Compound & Space group & Case & Functional & Theoretical bandgap [eV] \\
\hline
Be$_2$SSe & P-4m2, no. 115 & -0.8% [110] uniaxial strain & r²SCAN0 & 4.33 \\